low-density amorphous InGaZnO4 (5.24 g/cm³), O atom (bonded to 2 In and 1 Ga; 3.76 Å from the defect) at an O vacancy holding one H (charge -1; as H on metal; the missing O was bonded to 2 In and 1 Zn; nearest metals In at 1.6 Å, In at 1.8 Å, Zn at 2.2 Å, Zn at 2.6 Å and In at 3.4 Å) / HSE06 on r²SCAN geometries (remark: such values missed their lab check; a learned potential made the glass; metals trap two of the electrons, and in HSE06 such forms are almost never as stable as charge +1) / ¹⁷O C_Q: 6.78 MHz